Calculated properties

As<sub>2</sub>S<sub>3</sub>, neutral sulfur-site vacancy (V<sub>S</sub>) (site 1 of 6) in a sheet, 20-atom cell, S-rich growth conditions by DFT (PBEsol) -> formation energy 0.6 eV
Mg<sub>2</sub>Si (Fm-3m), neutral copper interstitial (Cu<sub>i</sub>), 24-atom cell, Si-rich growth conditions by SCAN -> formation energy 1.0 eV
CrN (I4/mmm), neutral nitrogen-site vacancy (V<sub>N</sub>), 32-atom cell, Cr-rich growth conditions by LAK (remark: doubtful: it includes the strain energy of another functional's geometry) -> formation energy 0.8 eV
YSi<sub>2</sub>TaO<sub>8</sub> (I-4m2), neutral silicon-site vacancy (V<sub>Si</sub>) (site 1 of 2), 36-atom supercell, elemental reference states by PET-OMat-S (machine-learned potential) -> formation energy 10.8 eV
CsGeI<sub>3</sub> (R3m), neutral iodine-site vacancy (V<sub>I</sub>), 45-atom supercell, elemental reference states by PET-OMat-S (machine-learned potential) -> formation energy 1.5 eV
Sc<sub>3</sub>In<sub>3</sub>AlN<sub>7</sub> (Cm), neutral scandium-site vacancy (V<sub>Sc</sub>) (site 2 of 3), 28-atom supercell, elemental reference states by DFT (PBEsol) -> formation energy 9.1 eV
KSnP (P6<sub>3</sub>mc), neutral tin-site vacancy (V<sub>Sn</sub>), 24-atom supercell, elemental reference states by r2SCAN meta-GGA -> formation energy 2.8 eV
Ti<sub>5</sub>Ge<sub>3</sub> (P6<sub>3</sub>/mcm), neutral germanium-site vacancy (V<sub>Ge</sub>), 32-atom cell, Ge-rich growth conditions by DFT (PBEsol) -> formation energy 4.2 eV